Relaxed structures from a DFT study of interstitial H in amorphous In-Ga-Zn oxide (In:Ga:Zn = 4:1:1)

They can include metastable forms and reference structures, such as a clean host or a free molecule. Learned potentials proposed many of the starting structures, and made any amorphous part.

A periodic cell (Ga12In48O102Zn12), relaxed in r2SCAN:
174
Lattice="13.1745 0 0 0 13.1745 0 0 0 13.1745" pbc="T T T"
O 7.11 9.436 0.095
In 7.834 0.315 0.23
In 10.304 3.75 0.251
Zn 3.643 8.704 0.339
In 5.718 11.037 0.327
O 1.237 12.784 0.448
Ga 2.935 0.252 0.463
Ga 11.046 7.133 0.49
O 1.449 3.31 0.603
O 7.663 6.379 0.61
O 12.824 7.135 0.808
O 4.888 7.192 0.797
Ga 6.629 7.882 0.848
Ga 10.793 10.741 0.921
O 6.314 1.791 1.059
O 2.15 9.783 1.222
O 12.674 10.383 1.2
O 4.106 12.243 1.323
O 3.583 1.683 1.447
Zn 13.068 2.511 1.355
O 4.187 4.59 1.448
In 0.74 5.328 1.357
O 11.256 12.478 1.438
O 9.038 1.614 1.458
O 12.017 4.311 1.717
O 7.021 12.253 1.755
O 4.828 9.752 1.871
O 9.265 4.277 2.006
O 10.156 7.276 2.104
In 0.497 8.653 2.112
Zn 5.397 0.387 2.163
In 7.587 3.01 2.187
Ga 3.01 3.289 2.15
O 1.814 6.899 2.227
In 0.083 12.498 2.167
O 9.739 10.215 2.382
Ga 3.283 10.865 2.363
In 10.585 0.884 2.587
In 5.222 5.985 2.557
In 8.46 6.224 2.602
O 12.654 1.261 2.704
O 6.807 7.696 2.731
O 1.543 4.029 3.002
Zn 8.337 11.473 2.971
O 1.864 11.983 3.157
O 6.865 4.882 3.252
Ga 10.337 8.718 3.276
In 10.954 4.295 3.492
O 12.127 8.691 3.583
In 5.583 9.185 3.743
O 4.256 7.378 3.811
O 3.863 3.187 3.932
Ga 2.346 7.105 3.929
O 4.893 0.415 4.036
O 9.525 12.808 4.031
O 7.053 2.306 4.101
O 10.297 2.382 4.198
O 1.57 8.762 4.178
O 4.021 10.808 4.204
O 7.032 10.736 4.327
O 9.503 5.514 4.46
Ga 5.235 2.2 4.603
O 9.228 8.357 4.679
In 2.817 12.964 4.726
O 12.616 3.996 4.892
In 1.959 3.761 5.005
In 8.66 1.325 5.18
O 2.584 5.827 5.198
In 7.747 4.662 5.332
Zn 2.509 9.995 5.282
Zn 12.719 8.616 5.388
In 5.795 12.08 5.425
O 12.562 0.263 5.462
In 10.898 12.141 5.601
O 1.925 1.42 5.691
In 4.6 6.563 5.721
O 6.106 8.351 5.699
In 11.745 2.258 5.838
In 8.011 9.557 5.874
O 5.912 5.113 6.145
Zn 9.741 7.018 6.08
Zn 12.215 5.339 6.215
O 11.779 10.327 6.215
O 1.617 11.71 6.236
O 7.221 0.261 6.31
O 5.126 2.391 6.428
O 11.681 7.177 6.441
O 8.287 3.001 6.506
O 4.193 12.907 6.451
O 10.189 0.767 6.628
O 9.252 11.172 6.613
Ga 0.636 0.346 6.917
O 0.971 8.644 6.893
O 3.676 9.837 6.864
O 2.327 3.696 7.078
O 8.523 5.768 7.112
O 6.601 10.764 7.242
O 11.258 3.952 7.294
In 3.339 1.884 7.375
O 3.701 7.212 7.41
O 9.086 8.543 7.472
In 0.264 10.555 7.523
In 6.74 2.047 7.638
O 0.396 5.525 7.634
In 5.488 8.993 7.644
O 12.801 1.839 7.723
In 3.227 11.737 7.813
In 7.989 12.267 7.938
Zn 6.381 5.42 8.005
Ga 2.619 8.641 8.048
In 9.371 4.14 8.179
In 2.563 5.486 8.213
In 10.356 10.103 8.158
O 12.677 12.392 8.22
O 2.046 0.393 8.271
In 12.932 7.407 8.291
In 10.971 0.792 8.563
In 13.15 3.718 8.649
O 6.515 7.341 8.625
O 12.2 9.368 8.857
O 1.978 10.297 8.853
O 6.99 3.708 8.974
O 7.073 0.567 9.124
O 9.57 2.284 9.138
O 4.534 5.292 9.063
O 9.789 12.073 9.147
O 1.772 7.358 9.187
In 8.601 7.462 9.177
O 4.184 1.89 9.358
O 4.322 8.968 9.416
O 4.14 12.143 9.695
O 1.631 4.403 9.801
O 9.432 5.613 9.825
O 9.794 9.23 10.123
Zn 13.113 12.213 10.13
In 5.156 3.667 10.243
In 5.084 7.116 10.215
In 2.533 0.626 10.338
O 12.006 3.719 10.442
O 12.415 6.994 10.417
O 11.744 0.554 10.507
In 5.537 0.256 10.61
In 3.22 10.419 10.599
In 8.209 2.254 10.677
Zn 11.191 5.49 10.774
In 11.887 9.055 10.988
O 1.642 11.94 11.025
O 0.972 1.855 11.054
O 7.78 7.633 11.129
In 1.385 7.145 11.243
Ga 12.315 2.104 11.324
In 10.266 12.326 11.263
O 6.211 2.148 11.352
O 5.89 5.5 11.437
O 12.068 11.148 11.445
O 0.828 9.106 11.63
In 1.782 3.662 11.728
O 3.531 7.357 11.652
O 9.037 0.711 11.782
In 8.048 5.667 11.848
O 3.776 0.711 12.047
O 3.873 3.655 11.953
In 8.773 9.278 12.019
O 8.626 3.699 12.148
O 6.501 12.393 12.128
O 4.141 10.182 12.36
O 1.73 5.625 12.597
O 10.434 5.753 12.596
In 4.061 5.619 12.76
O 10.701 8.77 12.829
In 0.843 10.863 12.755
O 9.46 11.169 12.799
Zn 4.873 2.282 12.983
O 11.728 2.305 13.021
